According to HSE06+rVV10 on r2SCAN+rVV10 geometries, single Sb atom on a freestanding h-BN sheet, one layer thick, with one N atom removed (binding site reached from above, in-plane periodic sheet, 71 atoms per cell excluding the adatom) has an energy of the highest occupied state referenced to the atom-side vacuum level of -6.20 eV and a LUMO energy referenced to vacuum at the atom-bearing face of -1.85 eV.
According to HSE06+rVV10 on r2SCAN+rVV10 geometries, free-standing monolayer h-BN with a divacancy (periodic sheet model, 70 atoms per supercell) has a top filled electronic level, measured from the vacuum level of -6.59 eV and a LUMO energy relative to the vacuum level of -4.02 eV.
According to r2SCAN+rVV10, single Cr atom on freestanding 1H-phase MoSe2 monolayer with two Se vacancies on opposite faces at nearest sites (adsorption minimum, periodically repeated 79-atom sheet) has an energy of the highest occupied state referenced to the atom-side vacuum level of -4.89 eV and a LUMO energy referenced to vacuum at the atom-bearing face of -4.20 eV.
At the HSE06+rVV10 on r2SCAN+rVV10 geometries level, Pt adatom on freestanding pristine h-BN monolayer, biaxially stretched by 6% (adsorption minimum, periodically repeated 72-atom sheet) shows an energy of the highest occupied state referenced to the atom-side vacuum level of -6.09 eV and a LUMO energy referenced to vacuum at the atom-bearing face of -2.99 eV.
At the HSE06+rVV10 on r2SCAN+rVV10 geometries level, Rh adatom on a free-standing 1T-PtS2 monolayer containing a single top-layer S vacancy (binding site reached from above, in-plane periodic sheet, 47 atoms per cell excluding the adatom) shows an energy of the highest occupied state referenced to the atom-side vacuum level of -6.70 eV and a LUMO energy referenced to vacuum at the atom-bearing face of -4.60 eV.
According to r2SCAN+rVV10, single K adatom on a free-standing pristine 1H-MoTe2 monolayer (adsorption minimum, periodically repeated 63-atom sheet) (remark: the spin state depends on the k-mesh) has an energy of the highest occupied state referenced to the atom-side vacuum level of -2.99 eV and a LUMO energy referenced to vacuum at the atom-bearing face of -2.85 eV.
At the HSE06+rVV10 on r2SCAN+rVV10 geometries level, one Ag atom on free-standing monolayer h-BN with a divacancy (where it lands, in a periodic sheet of 70 atoms) shows an energy of the highest occupied state referenced to the atom-side vacuum level of -6.14 eV and a LUMO energy referenced to vacuum at the atom-bearing face of -4.74 eV.
At the r2SCAN+rVV10 level, single Ru atom on free-standing ML 1T-HfSe2 with a top-bottom Se vacancy pair at the shortest possible separation (adsorption minimum, periodically repeated 46-atom sheet) shows an energy of the highest occupied state referenced to the atom-side vacuum level of -5.86 eV and a LUMO energy referenced to vacuum at the atom-bearing face of -4.78 eV.
According to r2SCAN+rVV10, one Al atom on free-standing monolayer 1H-WS2 with one W vacancy (where it lands, in a periodic sheet of 80 atoms) (remark: the spin state depends on the k-mesh) has an energy of the highest occupied state referenced to the atom-side vacuum level of -5.75 eV and a LUMO energy referenced to vacuum at the atom-bearing face of -5.20 eV.
According to HSE06+rVV10 on r2SCAN+rVV10 geometries, single Y adatom on a free-standing pristine 1H-MoTe2 monolayer (adsorption minimum, periodically repeated 63-atom sheet) has an energy of the highest occupied state referenced to the atom-side vacuum level of -3.97 eV and a LUMO energy referenced to vacuum at the atom-bearing face of -3.53 eV.
At the HSE06+rVV10 on r2SCAN+rVV10 geometries level, one Ga atom on an ideal, vacancy-free GaS ML membrane (freestanding) (adsorption minimum, periodically repeated 64-atom sheet) shows an energy of the highest occupied state referenced to the atom-side vacuum level of -3.92 eV and a LUMO energy referenced to vacuum at the atom-bearing face of -3.37 eV.
At the HSE06+rVV10 on r2SCAN+rVV10 geometries level, single Sc atom on freestanding monolayer h-BN with a tetravacancy (one N and its three nearest neighbours missing) (adsorption minimum, periodically repeated 68-atom sheet) shows an energy of the highest occupied state referenced to the atom-side vacuum level of -6.38 eV and a LUMO energy referenced to vacuum at the atom-bearing face of -5.64 eV.
According to HSE06+rVV10 on r2SCAN+rVV10 geometries, single Ga adatom on a free-standing pristine 1H-WSe2 monolayer (adsorption minimum, periodically repeated 81-atom sheet) (remark: the spin state depends on the k-mesh) has an energy of the highest occupied state referenced to the atom-side vacuum level of -3.54 eV and a LUMO energy referenced to vacuum at the atom-bearing face of -3.26 eV.
According to r2SCAN+rVV10, one Pt atom on free-standing pristine monolayer 1H-MoS2 (where it lands, in a periodic sheet of 81 atoms) has an energy of the highest occupied state referenced to the atom-side vacuum level of -5.84 eV and a LUMO energy referenced to vacuum at the atom-bearing face of -4.25 eV.
At the HSE06+rVV10 on r2SCAN+rVV10 geometries level, one Bi atom on free-standing monolayer 1H-MoS2 with O in place of both S atoms of one column (where it lands, in a periodic sheet of 81 atoms) shows an energy of the highest occupied state referenced to the atom-side vacuum level of -5.33 eV and a LUMO energy referenced to vacuum at the atom-bearing face of -4.32 eV.
According to r2SCAN+rVV10, one In atom on an ideal, vacancy-free GaSe ML membrane (freestanding) (adsorption minimum, periodically repeated 64-atom sheet) has an energy of the highest occupied state referenced to the atom-side vacuum level of -3.68 eV and a LUMO energy referenced to vacuum at the atom-bearing face of -3.32 eV.